DFT results

crystal  symmetry  functional  remark  relative energy E_rel (reference: P42/m structure) [meV per atom]
PdSe  P6_3/mmc  r2SCAN  doubtful: it includes the strain energy of another functional's geometry  94.13
PdS  P6_3/mmc  LDA  doubtful: it includes the strain energy of another functional's geometry  171.1